Computed values

Compound & Space group & System & Functional & Remark & Workfunction [eV] \\
\hline
Pt$_2$Ta & Pnma & (001) slab, 4.3 Å slab & r2SCAN+D3(BJ) & - & 4.24 \\
CoSrSi & P4/nmm & (100) slab, 3.9 Å slab & DFT-PBEsol & - & 3.62 \\
AlCu$_2$ & I4$_1$/amd & (001) slab, 5.6 Å slab & DFT-PBEsol & - & 4.44 \\
NiIr$_3$ & - & (100)-oriented film, about 8 Å thick, with ruthenium in place of the outermost iridium & DFT-HSE06 & - & 5.11 \\
Au$_4$Pd$_3$Y & Immm & (100) slab, 9.9 Å slab & GAM & - & 4.25 \\
Y2SnN & P63/mmc & (11-20) surface, 8.7 Å film & DFT (LDA) & - & 3.12 \\
ZrNi2Si & - & (10-10) film, about 10 Å thick (on the ordered crystal's own axes) & N12 & - & 3.28 \\
PtAuAg2 & Pmm2 & (110) surface, 9.2 Å film & DFT-HSE06 & doubtful: the k-mesh, or the interpolation on it, may be too coarse & 4.84 \\
Ni2AuIn4 & R-3m & (10-11) surface, 10.7 Å film & DFT-HSE06 & - & 3.89 \\
Ba5Sr4Mg & P4/mmm & (101) surface, 12.9 Å film & vdW-DF3-opt1 & - & 2.55 \\
Ni2Sn3 & - & (0001) film, about 12 Å thick, with Al for the outermost Sn & MGGAC & - & 4.66 \\
Rh$_3$HfGe$_2$ & P6$_3$/mmc & (10$\bar{1}$0) slab, 7.3 Å slab & DFT-HSE06 & - & 4.70 \\
RuLa$_2$Ca & C2/m & (100) slab, 6.3 Å slab & r2SCAN+SOC & - & 2.72 \\
MoTi$_3$C$_4$ & R$\bar{3}$m & (11$\bar{2}$0) slab, 4.6 Å slab & DFT-r2SCAN & - & 4.12 \\
Li4SrBi2 & R-3m & (10-10) surface, 4.1 Å film & DFT-r2SCAN & - & 2.69 \\
Al$_2$Ti & Pmmn & (001) slab, 8.4 Å slab & HSEsol & - & 4.69 \\
MgTi & P4/nmm & (101) surface, 16.4 Å film & r2SCAN+rVV10 & - & 3.68 \\
Pt3Pd & P63/mmc & (0001) surface, 7.0 Å film & r2SCAN+SOC & - & 5.73 \\
WPd5Cu4 & P4/mmm & (101) surface, 11.0 Å film & HISS & - & 4.63 \\
Ba5Mg4Ga & - & (110) film, about 9 Å thick ({110} on the underlying cubic axes), with Ge for the outermost Ga & DFT-HSE06 & - & 2.52 \\
Ag5Al & - & (11-20) film, about 9 Å thick ({110} on the underlying cubic axes), with Au for the outermost Ag & DFT-PBEsol & - & 4.86 \\
AgZr$_5$ & P4/mmm & (101) slab, 6.1 Å slab & DFT-r2SCAN & - & 3.43 \\
PdTi$_2$Si$_2$ & P4/mbm & (100) slab, 12.4 Å slab & MS-B86bl & - & 3.57 \\
Mo$_2$W$_2$NbS$_{10}$ & - & neutral vacancy on the S sublattice (next to 2 Mo and 1 W) in a sheet, 30 atoms per supercell & HLE17 & doubtful & 7.08 \\
In$_4$CuAg$_2$ & C2/m & (100) slab, 11.9 Å slab & DFT-r2SCAN & doubtful & 3.91 \\
Co$_3$Ti$_4$ & P6$_3$/m & (0001) slab, 4.2 Å slab & DFT-r2SCAN & - & 3.18 \\
CaLaZn & I4mm & (110) surface, 5.1 Å film & r2SCAN+SOC & - & 2.98 \\
Ga$_2$Ir$_3$Fe & P4/mmm & (101) slab, 11.4 Å slab & mBEEF & - & 4.67 \\
Zn$_4$Ag & Immm & (110) slab, 9.2 Å slab & WC & - & 4.55 \\
Mo$_4$Zr & - & (100)-oriented film, ~7 Å slab cut parallel to the {210} planes of the cubic parent structure & DFT-r2SCAN & - & 4.34 \\
SnVTi$_2$ & - & (110)-oriented film, around 12 Å in thickness, indices relative to the ordered structure's axes & HISS & doubtful: a missing or small moment may come from starting with too little spin, or none & 4.64 \\
Ni$_3$GeSe$_4$ & I$\bar{4}$2m & (100) slab, 5.4 Å slab & DFT-HSE06 & - & 5.21 \\